DFT results

We ran DFT (r2SCAN) on elpasolite-type F6H8InN2Na and found that its net spin moment is 0.0 μ_B/atom. We ran DFT (r2SCAN) on the (11-3) surface of YNi3Si2 in C2/m and found that its E_surf is 1.7 J m-2. When BaOsO3 in Pm-3m is calculated with DFT (r2SCAN), the K0 is 196 GPa. We ran RPA on RPBE's orbitals, for r2SCAN's lowest face on GaZr in Cmcm and found that its RPA surface energy is 1.75 J m-2. When Ag2Se3SnTeZn in Cm is calculated with r2SCAN+rVV10, the K0 is 53 GPa. When a F_i center in N6Sc8Zr in R-3 is calculated with DFT (r2SCAN), the E_bind (single F interstitial) is 5.41 eV, the ΔV_rel(F_i) is -0.4 Å3 and the change in the cell's net magnetic moment due to a single fluorine interstitial is 0.00 Bohr magnetons. We ran r2SCAN+rVV10 on In5La in Cmmm and found that its net spin moment is 0.0 μ_B/atom. We ran r2SCAN+DMFT at 600 K with a fixed double counting, paramagnetic on FeCo6 in C2/m (double counting: fixed, kelvin: 600) and found that its DMFT bandgap Eg in the PM phase is 0.0 eV, its largest screened local moment along one axis from paramagnetic DMFT is 2.23 Bohr magnetons and its largest instantaneous local magnetic moment along one axis from DMFT is 2.58 Bohr magnetons. We ran the study of doping limits (r2SCAN+rVV10, against HSE06's band edges) on Cu2HgSnTeSe3 in Cm and found that its n-type Fermi-level pinning position below the conduction band edge is -0.24 eV and its EF − EV at the p-type doping limit is -0.10 eV. We ran rev-vdW-DF2 on Ta3Te2 in I4/mmm and found that its net spin moment is 0.0 μ_B/atom. When NdAg3Te3 in R-3 is calculated with r2SCAN+rVV10, the calculated density is 7.24 g/cc and the decomposition energy ΔEd (compound minus competing phases) is 17 meV per atom. We ran HSE06+D3 on Ge2In3Se6 in P312 (spin-unpolarized) and found that its calculated density is 5.21 g/cc. When Ir2Ti in Cmmm is calculated with DFT (r2SCAN), the formation energy is -0.9 eV per atom. We ran r2SCAN+rVV10, against HSE06's band edges on a P_S center in alpha-As4S4 and found that its distance of the deepest charge transition level from the closer band edge is 1.25 eV, its donor ionization energy is 1.79 eV and its depth of the impurity acceptor level above the top of the valence band is 1.29 eV. When HoO4Ta in C2/c is calculated with DFT (r2SCAN) (remark: 4f moments left out), the net spin moment is 0.0 μ_B/atom. When Na2O5SiZr in P21/c is calculated with DFT (r2SCAN), the K0 is 105 GPa.